Computed values

Within PBEsol0, Zr<sub>2</sub>TiGeO<sub>8</sub> in Imm2 is found to have a computed min. direct gap of 4.475 eV.